Calculated properties

When a surface Ir atom (bonded to 9 Ir, and to O of the adsorbate; 0.1 Å above the adsorbate-free surface's top heavy atom; one of 4 alike) beside reacted H2O2 (split into H2O (on Ir) and O (on Ir)) on clean Ir(111) surface (coverage = 0.98/nm2) is calculated with r2SCAN+rVV10 (remark: other products may be lower), the smallest bond length d(Ir–Ir) is 2.69 Å, the d_max(Ir–Ir) is 2.78 Å and the length of the Ir-O bond to the adsorbed species is 2.08 Å.